## rutile TiO₂, technetium replacing titanium, charge -1, spin 1, about D2h symmetry, nucleus: Ti with 6 O at 1.92 to 1.98 Å, 3.6 Å from the atom with the most spin, mean of 4 alike
hybrid DFT (HSE06) results
remark: hardly checked against measurements for such a metal; much of the isotropic part may be the PAW potential's error; the orbital term is left out, and may be large
isotropic part of the ⁴⁷Ti hyperfine tensor: 0.34 MHz